Crystal, Symmetry, System, Functional, Remark, Result
(111)-oriented CaTiO3/CaZrO3 perovskite superlattice, -, "cation planes per layer: 1/1, cell: stress-free, space group: P21/c, axes: pseudocubic a ≤ b ≤ c, T: 0 K, single domain, constant strain", r2SCAN+rVV10 with PBEsol's Born charges and ε∞, this method missed its lab check; r2SCAN+rVV10 overestimates undoped CaTiO3's permittivity, dielectric constant perpendicular to the layers from a finite difference between ±1 MV/cm 54.1; field-induced out-of-plane polarization at 1 MV/cm 4.70 μC/cm²; out-of-plane ESD at 1 MV/cm 2.34 J/cm³
gaseous InCl2I, -, name: dichloroiodoindium, binary-encounter-Bethe (BEB) theory on G0W0 levels//ωB97X-D3(BJ), not checked against measurements, total electron-impact ionization cross section at 100 eV 14.9 Å²; total electron-impact ionization cross section at 200 eV 11.5 Å²; total electron-impact ionization cross section at 500 eV 6.73 Å²; total electron-impact ionization cross section at 1000 eV 4.08 Å²
"substitutionally doped 2H-WSe2 (P63/mmc, V on W, site fraction 12.5%, N_V = 2.0×10²¹ cm⁻³)", -, "neutral dopants periodically arranged in the layered bulk, cell fixed to the undoped r2SCAN+rVV10 one, spin-orbit interaction omitted", LAK on r2SCAN+rVV10 geometries, not checked against measurements, mean energy of the minority-spin V d level in the valence band (above the valence band edge) -0.46 eV; bottom of the minority-spin V d level in the valence band (above the valence band edge) -0.93 eV; top of the minority-spin V d level in the valence band (above the valence band edge) 0.06 eV; filling of the minority-spin V d level in the valence band 52 %; share on V of the minority-spin V d level in the valence band 28 %
reaction SiH2Cl2* → SiH2Cl* + Cl* on Si-terminated CoSi2(111) precovered with 1.8 PF3 per nm², -, periodic surface cell of 1.12 square nanometres, rev-vdW-DF2, this method missed its lab check on clean surfaces' barriers; it binds differently on the clean surface, "coverage-induced shift of the transition-state energy from its clean-surface value, both relative to the gas phase -0.16 eV"
GaN with Si3N4 films on its polar faces, -, Ga atom (bonded to 4 N at 1.84 to 2.03 Å; 1.8 Å from the defect's centre; 1.3 Å into the GaN from the interface at the N face (000-1) of GaN) at an N dangling bond (backed by three Ga) (charge -1; 0.8 Å into the GaN from the interface at the N face (000-1) of GaN) in a stack, hybrid DFT (HSE06), one small model of the interface, ground-state intrinsic atomic orbital charge q_IAO of Ga 0.86 e
m-HfO2, -, "substitutional nitrogen on the oxygen site next to substitutional tin on the hafnium site (N_O–Sn_Hf), global-minimum configuration found for each charge state", hybrid DFT (HSE06), the supercell may bias an open shell's anisotropy; its two charges lie on unlike sites or axes; a charge isn't stable at this strain; not checked against measurements, "Fermi level above EV at which the stable charge state changes between +2 and +1, with +2% biaxial strain in the (001) plane 1.744 eV"
diffusion of the interstitial O along the coincidence interface of IrAl(110) with O-terminated α-quartz SiO2(0001), -, "matched at 10:6 surface cells, rotated by 0°, SiO2 strained by 1.4% and -0.6%", DFT (r2SCAN), "this method missed its lab check; an idealized interface; metastable, as the host can rebuild around the defect", segregation energy of the defect from the IrAl lattice interior (negative = trapped at the boundary) -3.87 eV
"GaN (hexagonal, P63mc) with 2.78% As occupancy on the N site (1.2×10²¹ cm⁻³)", -, "periodic neutral impurities, r2SCAN lattice of the undoped host, spin-orbit coupling neglected", DFT (r2SCAN), not checked against measurements; the valence band edge is ill-defined, doping-induced shift of the lowest VBM-derived level -0.192 eV; spectral weight of the lowest sublevel of the split valence band edge 60 %; dopant-induced energy shift of the second-lowest-lying state split from the valence-band edge 0.541 eV; SW of the 2nd-lowest VBM sublevel 35 %
crystalline GaSb (F-43m) containing 6.25 Se_Sb impurities per hundred Sb sites (1.1×10²¹ cm⁻³), -, "periodically arranged neutral impurities, cell dimensions from r2SCAN+rVV10 for the undoped crystal, no spin-orbit interaction", HSE06 on r2SCAN geometries, "not checked against measurements; the mass is rough, as the band is strongly mixed", band velocity at the Fermi surface normalized to the undoped band's (corrected for the dopant array's band folding) 0.93
amorphous In-Ga-Zn oxide (In:Ga:Zn = 10:1:1), -, "O atom (bonded to 3 In and 1 Zn; 3.73 Å from the defect) at interstitial H (charge +1; as a hydroxyl; nearest metals In at 2.6 Å, In at 2.6 Å, Zn at 2.7 Å, In at 2.8 Å and In at 3.3 Å)", HSE06 on r2SCAN geometries, such values missed their lab check; a learned potential made the glass, ¹⁷O C_Q 2.46 MHz
wurtzite AlN, No. 186, "substitutional molybdenum on the aluminum site (Mo_Al), μ_tot(q = +2) = 1 μB, μ_tot(q = +1) = 2 μB", DFT (r2SCAN), such values missed their lab check, full width at half maximum of the emission band at 0 K for electron capture at charge +2 0.56 eV
HfZrO4, P21, "Ce on Hf's site, an ordered alloy", DD-RSH-CAM, not checked against measurements, "ZPL for capture of a valence-band hole (initial charge state -1) 4.21 eV; dFC (hole capture, initial charge state -1) 1.13 eV; ⟨ħω⟩ (h⁺ capture, initial q = -1) 76 meV; lower-bound estimate of the Huang–Rhys parameter S for hole trapping in charge state -1 14.8; classical hole capture barrier (q = -1) 2.12 eV; photoluminescence peak energy for radiative recombination of a valence-band hole with the defect in charge state -1 3.09 eV"
"a single Hf adatom on bare NiSi(010), in the setting Pnma, whose b is the shortest axis", -, -, r2SCAN+rVV10, "this method missed its lab check on metal adatoms; a lower site may have been missed; the adatom is metastable, as it's lower once it enters or rearranges the surface; the thin slab distorts; the surface is metastable, as it has a lower form", "E_ads (vs. isolated atom, negative = bound) -7.149 eV"
TiSi2, No. 63, "vacancy-mediated migration of zirconium, on the Ti site, paired with a V_Ti, axes a < c < b", DFT (r2SCAN), -, Bader charge of Zr in the lowest-energy configuration 1.33 e; μ(Zr) in the lowest-energy state 0 Bohr magnetons; relaxation volume in the lowest-energy state 2.4 Å³; minimum Zr-Si distance in the ground state 2.63 Å; minimum Zr-Ti distance in the ground state 3.30 Å
Cl diffusion into the Si-terminated IrSi(011) surface, -, "b<a<c, 1.3 Cl/nm², from the preferred site on the surface down to the preferred site no deeper than 2.15 Å", rev-vdW-DF2, "not checked against measurements; a whole plane shifted sideways, so it may depend on the slab's size; the saddle leads to a state with a displaced host atom", overall energy barrier without zero-point correction 6.76 eV; zero-point energy correction to the barrier 0 eV; ν0(300 °C) 1.1e+12 s⁻¹
interstitial Si near the interface of HfO2/SiO2 on Si(001), -, "2.5 Å into the amorphous HfO2 from interface 2, the first interface of SiO2 with HfO2, bonded to 1 Hf + 3 O at charge +2, bonded to 1 Hf + 3 O at charge 0, Fermi level at the VBM of Si, against Si", DFT (r2SCAN), one site in one model; includes a wider rearrangement of the stack; not converged with the cell's size; not checked against measurements, ΔHf (q = +2) 0.16 eV